Computed values

Task: estimate the GGA-PBEsol result for RhNiAl2 in P4/mmm.
Answer: resistivity times mean free path, ρλ (mean over directions) 11.05 10⁻¹⁶ Ω m², resistivity times mean free path, ρλ (in the basal plane) 11.50 10⁻¹⁶ Ω m², resistivity times mean free path, ρλ (along c) 10.24 10⁻¹⁶ Ω m², Poisson's ratio (Hill average) 0.305, longitudinal speed of sound in a polycrystal 6.519 km/s and transverse speed of sound in a polycrystal 3.452 km/s

Q: What does HSE06 hybrid DFT give for Ti$_{6}$AgTe$_{2}$ in P$\bar{6}$2m, no. 189?
A: The formation energy is -0.28 eV per atom.

Q: What does GGA-PBEsol give for La4Si3GeO14 in Pm (on the lattice of Y4Si3GeO14)?
A: The lowest optical phonon at the zone centre (negative if imaginary) is 39.28 cm⁻¹, the mean electronic relative permittivity is 3.622 and the long-wavelength refractive index (mean over directions) is 1.903.

Task: estimate the vdW-DF-C09 result for YTeI in P4/nmm, no. 129.
Answer: volume 30.9 Å³ per atom

Q: What does r2SCAN meta-GGA give for TaZr$_{2}$CN$_{2}$ in I4mm, no. 107?
A: The formation energy is -1.39 eV per atom.

Task: estimate the r2SCAN meta-GGA result for Cs$_{2}$AsCl$_{5}$ in I4mm, no. 107.
Answer: formation energy -1.60 eV per atom

Q: What does HSE06 hybrid DFT give for CuPS in Pnma (remark: doubtful)?
A: The calculated band gap is 0.55 eV.

Q: What does PBEsol+SOC give for ZrCu$_{2}$Hg in Fm$\bar{3}$m, no. 225 (remark: without LO-TO splitting)?
A: The highest zone-center phonon frequency is 205 cm⁻¹.

Task: estimate the GGA-PBEsol result for CrCu$_{2}$Pd in P4/mmm, no. 123.
Answer: volume 12.9 Å³ per atom

Task: estimate the WC result for Ag2SbTe in P-6m2.
Answer: density of states within about 0.2 eV of the Fermi level 0.487 states/eV per atom

Q: What does r2SCAN meta-GGA give for CuBi$_{2}$CrO$_{6}$ in C2/m, no. 12 (remark: doubtful: two programs disagree under PBEsol)?
A: The lattice constant c is 5.189 Å.

Task: estimate the r2SCAN meta-GGA result for MgNb2Si2 in P4/mbm.
Answer: resistivity at 300 K 31.5 μΩ cm

Task: estimate the r2SCAN meta-GGA result for La4P3Sb in Cmmm.
Answer: lowest optical phonon at the zone centre (negative if imaginary) 72.55 cm⁻¹

Q: What does PET-OMat-S (machine-learned potential) give for LaRuC$_{2}$ in Amm2, no. 38?
A: The lowest optical phonon at the zone centre (negative if imaginary) is 116.1 cm⁻¹.

Q: What does r2SCAN+SOC give for PdPtAgIn in I4/mmm?
A: The density of states within about 0.2 eV of the Fermi level is 0.298 states/eV per atom.

Q: What does EAM (force field) give for Ta$_{2}$W$_{4}$Mo in R$\bar{3}$m, no. 166 (uniaxially strained by +0.8% along [0001])?
A: The lowest optical phonon at the zone centre (negative if imaginary) is 114.2 cm⁻¹.